Compound & Symmetry & Case & Functional & Result \\
\hline
ScSr$_{2}$SbO$_{6}$ & P2$_{1}$/c, no. 14 & point defect N$_\text{O}$, site 4e at 0.31 0.23 0.03, in the growth that favours it most & r2SCAN with HSE06 band edges & formation energy with Fermi level in mid gap 2.51 eV \\
YMgIn & P-62m & (10-10) surface, ending in In over Y and, on the other side, ending in Mg over YMgIn & r²SCAN & mean surface energy 1.20 J/m²; mean tensile surface stress averaged over directions 0.7 N/m \\
λ-praseodymium borate & - & point defect Si$_\text{B}$, in the growth that favours it most & r2SCAN with HSE06 band edges & formation energy with Fermi level in mid gap 2.13 eV \\
LaB2O4Cl & P-1 & (001) surface, ending in Cl over La & r²SCAN & outer atoms move out from slab middle (Cl) -0.04 Å \\